Simulation summary

According to r2SCAN, the (010) surface of MgZn2S3 in Cc has a γ_surf of 0.6 J/m2.
At the r2SCAN level, the (131) Y₂Pt₄Ga₃ surface in Cmce shows a γ_surf of 1.4 J/m2.
According to r2SCAN, the (41-50) surface of Sr2Mg12Pt7 in P-6 has a γ_surf of 1.0 J/m2.
At the r2SCAN level, the (211) cubic LaOF surface in F4̄3m shows a γ_surf of 1.0 J/m2.